{"compound": "BaTi2F10", "space_group": "C2/c", "system": "F vacancy, site 8f at 0.08 0.36 0.55, in the growth that favours it most", "method": "r²SCAN with HSE06 band edges", "remark": "further charges may be stable; Its formation energy is below zero at every Fermi level, so either the crystal takes up this defect in bulk, or a competing phase that would limit it isn't listed", "formation energy with Fermi level at valence band top (charge +1) [eV]": -5.11, "formation energy with Fermi level at valence band top (charge 0) [eV]": -0.76}
{"compound": "monoclinic CaH2P2O7", "space_group": "C2/c, #15", "system": "Cl replacing O (Cl_O), at (0.19, 0.17, 0.17), Wyckoff 8f, defect E_form minimized over allowed chemical potentials", "method": "r²SCAN with HSE06 band edges", "formation energy with Fermi level at valence band top (charge +1) [eV]": -1.33, "formation energy with Fermi level at valence band top (charge -1) [eV]": 7.31}